[r2SCAN+rVV10] film of cubic Laves phase HfMo2(110) on mullite-type Bi2Al4O9(001): shortest nearest-neighbor distance across the interface = 2.02 Å, interfacial dipole shift = 0.819 eV
[r2SCAN+rVV10] film of cubic MgAg(100) on monoclinic Hf2Te(001): work of separation W_sep = 1.28 J/m2, shortest nearest-neighbor distance across the interface = 2.75 Å, ΔΦ (MgAg relative to Hf2Te) = 0.793 eV